Computed values

crystal & space group & functional & compression modulus [GPa] \\
\hline
LuAsTe & Pnma & r²SCAN & 72 \\
Sc3ZnB4 & Pmmm & r²SCAN & 138 \\